First-principles data

Formula & Space group & System & Theory & Remark & ²⁷Al principal hyperfine constant A$_{ii}$ (smallest in magnitude) [MHz] & Principal ²⁷Al hyperfine coupling of second-largest magnitude [MHz] & Principal ²⁷Al hyperfine coupling of largest magnitude [MHz] \\
\hline
wurtzite AlN & P6$_{3}$mc & complex formed by Ti substituting for Al and Be substituting for Al (Ti$_{Al}$–Be$_{Al}$), charge -1, spin 1/2, about Cs symmetry, nucleus: Al with 4 N at 1.85 to 1.90 Å, 3.22 Å from the atom with the most spin, mean of 2 alike & HSE06 & the isotropic part lacks core polarization & 7.32 & 8.13 & 10.3 \\
alpha-Al$_{2}$O$_{3}$ & - & complex formed by La substituting for Al and La substituting for Al (La$_{Al}$–La$_{Al}$), charge +1, spin 1/2, about C1 symmetry, nucleus: Al with 6 O at 1.81 to 1.97 Å, 1.97 Å from the atom with the most spin & HSE06 & the isotropic part lacks core polarization & -4.73 & -11.3 & -11.4 \\